At the RPBE on rescaled r2SCAN geometries level, cleavage fracture on a (10-10) plane decorated with P_N substitutional defects in tantalum mononitride (TaN) (P-6m2) (WC-type lattice, P density 2.95 nm⁻² or 1 in 4 primitive plane cells, charge-neutral cell, cut between atomic layers 1.70 Å apart, exposing N on one side and Ta on the other) (remark: not checked against measurements; may be of another magnetic state; the clean faces are a reconstruction, which may need heat to form) shows an E_seg per P atom (bulk → relaxed cleavage surface, negative values weaken cohesion) of -1.83 eV, a change in relaxed work of separation ΔW_sep/W_sep,0 relative to the pure crystal of -29.2 % and a relaxed work of separation W_sep (both surfaces combined) of 2.06 J/m².